DD-RSH-CAM gives antimony replacing germanium in pyrochlore yttrium digermanate (space group Fd-3m, No. 227) a transition level above valence band (+1/-1) of 5.81 eV and a transition level below conduction band (+1/-1) of 0.75 eV.